We ran hybrid DFT (HSE06) on Hg2Mg3SeTe4 (R3m) ((0001) biaxial strain, ε = -2%) and found that its calculated band-gap energy is 1.19 eV.